DFT results

| Compound | Case | Functional | Remark | Ground-state IAO charge of O [e] |
|---|---|---|---|---|
| SiO2 on Si(111) | O atom (bonded to 2 Si at 1.59 to 1.78 Å with an angle of 120°; 2.3 Å from the defect's centre; 5.8 Å into the amorphous SiO2 from the interface) at interstitial H (charge -1; 6.0 Å into the amorphous SiO2 from the interface) in a stack | HSE06 hybrid DFT | one small model of the interface | -0.94 |